Calculated properties

rhombohedral SrLa2NbO6 in R-3
functional: SevenNet-l3i5 (machine-learned potential)
remark: without LO-TO splitting
ω_max(Γ): 530 cm-1

orthorhombic AlPb2NbO6 in Amm2
functional: MACE-MPA-0 (machine-learned potential)
remark: without LO-TO splitting
ω_max(Γ): 649 cm-1